* P at the Σ3 (111)[1-10] symmetric tilt grain boundary (coherent twin) in fcc Rh, substituting for Rh, 1.33 solute atoms per nm²: r²SCAN shortest P-Rh contact 2.49 angstrom, phosphorus solute charge by Bader partitioning -0.09 e, segregation-induced normal expansion of the grain boundary, relative to the undecorated boundary -0.01 angstrom